{"formula": "Pt2Al3", "sg": "No. 164", "xc": "r²SCAN", "electronic DOS in a window of about ±0.2 eV centered on the Fermi energy [states/eV per atom]": 0.164}
{"formula": "(010)-oriented Sr2GdO4 surface", "sg": "No. 55", "case": "thickness t = 5.0 Å", "xc": "MACE-MPA-0 (machine-learned potential)", "γ_surf [J m-2]": 0.84}
{"formula": "(110)-oriented HfTiAuCu surface", "sg": "No. 99", "case": "thickness t = 11.6 Å", "xc": "HISS", "electronic DOS in a window of about ±0.2 eV centered on the Fermi energy [states/eV per atom]": 0.479}
{"formula": "CaPtAs", "sg": "I41md", "xc": "r²SCAN", "electronic DOS in a window of about ±0.4 eV centered on the Fermi energy [states/eV per atom]": 0.381}
{"formula": "Ba2SnPbRh2Ge4", "sg": "No. 38", "xc": "r²SCAN", "mean atomic volume [Å³ per atom]": 23.4}
{"formula": "In4AlN2As3", "sg": "R3m", "xc": "PBEsol", "elastic tensor component C33 [GPa]": 151.1, "elastic tensor component C44 [GPa]": 23.82, "Poisson's ratio (Voigt–Reuss–Hill average)": 0.332, "theoretical Vickers hardness (H_v, empirical model) [GPa]": 4.268, "polycrystalline longitudinal sound velocity [km/s]": 4.438, "transverse elastic wave velocity in the polycrystal [km/s]": 2.224}
{"formula": "D019 Fe3Ga", "sg": "No. 194", "case": "Pt-on-Ga substitution, site fraction 1/6", "xc": "PBEsol+DMFT", "largest lasting magnetic moment of any d shell in the paramagnetic regime [μB]": 1.499, "largest instantaneous d-electron local moment [μB]": 2.198}
{"formula": "Fe6MnCo2", "sg": "No. 148", "xc": "r²SCAN", "K_0 [GPa]": 162}
{"formula": "Hf2Cu2Ga", "sg": "No. 127", "case": "Li-on-Ga substitution, site fraction 1/6", "xc": "r²SCAN+SOC", "electronic DOS in a window of about ±0.4 eV centered on the Fermi energy [states/eV per atom]": 0.598}
{"formula": "AmOBr", "sg": "No. 129", "case": "neutral Am vacancy, 24-site supercell", "xc": "LDA+U", "total spin moment per cell [μB]": 39, "highest spin magnetic moment among all atomic sites [μB]": 5.230}
{"formula": "LuSc5IrO12", "sg": "P1", "xc": "MACE-MPA-0+D3(BJ) (machine-learned potential)", "mean atomic volume [Å³ per atom]": 11.6}
{"formula": "TaAu5", "sg": "C2/m", "case": "(100) surface, 6.0 Å film", "xc": "r²SCAN", "γ_surf [J m-2]": 1.02}
{"formula": "Mg6PtGa2", "sg": "No. 157", "case": "In-on-Mg substitution (13-fold site), site fraction 1/36", "xc": "PBEsol", "lattice parameter a [Å]": 7.745, "lattice parameter c [Å]": 3.296, "average of the 13 shortest interatomic distances from the doping site [Å]": 3.094, "relative change in volume per atom [%]": 0.460}
{"formula": "Hf2ZrSnSe8", "sg": "P3m1", "case": "Bi substituting for Sn, 1 in 4", "xc": "r²SCAN+rVV10", "remark": "doubtful: it includes the strain energy of another functional's geometry", "ΔE_sub [eV]": 1.12}
{"formula": "ordered Cd0.25Zn0.75O", "sg": "No. 121", "case": "Ga-on-Cd substitution, site fraction 1/4", "xc": "r²SCAN", "ΔE_sub [eV]": -1.33}
{"formula": "(11-20)-oriented Y2NiAs2 surface", "sg": "No. 194", "case": "thickness t = 6.1 Å", "xc": "PBEsol", "remark": "doubtful: the gap is so narrow that the bands may be crossed or inverted", "calculated minimum direct band gap [eV]": 0.076}